DFT results

Ba2PdCuSb2 (space group P-6m2)
functional: DFT-HSE06
volume: 29.8 Å³/atom

Ga2B3P5 (space group Imm2)
functional: HSEsol
calculated bandgap energy: 0.79 eV